First-principles data

| Crystal | Symmetry | System | Theory | Computed band gap [eV] |
|---|---|---|---|---|
| Na2O | Fm-3m | - | HSE | 3.35 |
| MgCdSeS | I212121 | 1 + 1 superlattice | GLLB-SC | 3.51 |